{"formula": "TlSbTe₂ (thallium antimony telluride)", "sg": "C2/m", "xc": "HSE06", "calculated bandgap [eV]": 0.49}
{"formula": "La₂RhPdGe₄", "sg": "Amm2", "xc": "PBEsol", "volume [Å^3/atom]": 20.3}
{"formula": "H₂V₂O₅", "sg": "C2/m", "case": "(100) face, film 11.9 angstroms in thickness", "xc": "HSE06", "remark": "doubtful: it includes the strain energy of another functional's geometry", "surface energy per unit area [J/m2]": 0.60}
{"formula": "Ta₃Si₅C₈", "sg": "P3m1", "case": "Ge_C center (site 3 of 8), doped with 12.5% germanium", "xc": "r2SCAN", "a [Å]": 3.203, "unit-cell parameter c [Å]": 22.88, "mean distance between the dopant and its 4 nearest neighbours [Å]": 2.420, "ΔV/V (per-atom volumes) [%]": 7.688}
{"formula": "RhPdCuIn", "sg": "F4̄3m", "case": "Zn_In center, doped with 25% zinc", "xc": "PBEsol", "remark": "doubtful", "electronic density of states near the Fermi level (within about 0.4 eV) [states/eV per atom]": 0.554}
{"formula": "CaCo₆Sb₄", "sg": "P6̄m2", "case": "V_Co (q = 0) center (10-fold site), 33-atom supercell, elemental reference states", "xc": "SevenNet-0 (machine-learned potential)", "defect formation energy [eV]": -0.01}
{"formula": "Bi₂Ti₄O₁₁ (bismuth tetratitanate)", "sg": "P1̄", "xc": "HSE06", "a [Å]": 14.71, "lattice constant b [Å]": 3.760, "unit-cell parameter c [Å]": 10.15}
{"formula": "MoVS₂Se₂", "sg": "Pm", "case": "Vac_Se (q = 0) center (site 3 of 4), 24-atom host supercell", "xc": "r2SCAN", "electronic density of states near the Fermi level (within about 0.4 eV) [states/eV per atom]": 0.198, "degree of spin polarisation around E_F [%]": 8.38, "M_tot per cell [μB]": 1.868, "maximum site-projected spin moment [μB]": 0.696}